Calculated properties

bare RuAl(110), N atom (in C6H18N3Sn; bonded to 2 C and Sn; one of 2 alike) of reacted Sn(NMe2)4 (split into C6H18N3Sn (on Al and Ru) and C2H6N (on Al and Ru)), coverage 1.00 per nm² by RPBE ΔSCF on r2SCAN+rVV10 geometries (remark: its lab check passed, but had no case like this; other products may be lower) -> N 1s core-level binding energy relative to E_F (calibrated against one experimental peak) 397.64 eV
methylated amorphous SiO2 (a model of SiOCH), with 2.8 Si-CH3 and 1.4 OH per nm², (tert-butyl)(dimethylamino)dimethylsilane adsorbed, 1.45 nm² cell by transition-state theory on rev-vdW-DF2//r2SCAN+rVV10 (remark: not checked against measurements; one patch of a glass that a learned potential made; the slab may have a lower form) -> molecular desorption activation energy from the local Arrhenius slope at 250 °C 0.72 eV, common logarithm of k_des in s⁻¹ for the molecularly adsorbed species leaving intact at 150 °C 10.6, common logarithm of k_des in s⁻¹ for the molecularly adsorbed species leaving intact at 250 °C 12.2